DFT results

At the HSE06 on r2SCAN geometries level, an O atom (bonded to 1 In, 1 Ga and 1 Zn; to 2 In and 1 Ga without the defect; 2.85 Å from the defect) at interstitial H (charge -1; as a hydroxyl; nearest metals Zn at 2.6 Å, In at 2.7 Å, In at 2.7 Å, Ga at 3.0 Å and Ga at 3.3 Å) in amorphous InGaZnO4 of low density (5.24 g/cm³) (remark: such values missed their lab check; a learned potential made the glass; metals trap two of the electrons, and in HSE06 such forms are almost never as stable as charge +1; includes a lasting rearrangement of the glass; the sign means little, as η is near 1) shows a quadrupole coupling C_Q of ¹⁷O of 4.23 MHz.
According to LAK on r2SCAN geometries, an O atom (bonded to 2 Ga; to 3 Ga without the defect; 2.14 Å from the defect) at interstitial H (charge +1; as a hydroxyl; nearest metals Ga at 2.5 Å, Zn at 2.7 Å, In at 2.8 Å, Ga at 3.4 Å and Ga at 3.4 Å) in amorphous phase of In-Ga-Zn-O with 1:3:2 cation stoichiometry (remark: such values missed their lab check; a learned potential made the glass; the sign means little, as η is near 1) has a quadrupole coupling C_Q of ¹⁷O of 5.86 MHz.
According to LAK on r2SCAN geometries, an O atom (bonded to 1 In and 2 Ga; 2.83 Å from the defect) at an O vacancy holding one H (charge +1; as H on metal; the missing O was bonded to 1 In and 2 Ga; nearest metals Ga at 1.7 Å, In at 2.0 Å, Ga at 2.8 Å, Ga at 2.9 Å and Ga at 3.3 Å) in amorphous In-Ga-Zn oxide (In:Ga:Zn = 2:3:1) (remark: such values missed their lab check; a learned potential made the glass) has a quadrupole coupling C_Q of ¹⁷O of -6.04 MHz.
According to HSE06 on r2SCAN geometries, an O atom (bonded to 4 In at 2.16 to 2.39 Å) in amorphous phase of In-Ga-Zn-O with 4:2:3 cation stoichiometry (defect-free, melt-quenched sample 6) (remark: such values missed their lab check; a learned potential made the glass) has a quadrupole coupling C_Q of ¹⁷O of 2.34 MHz.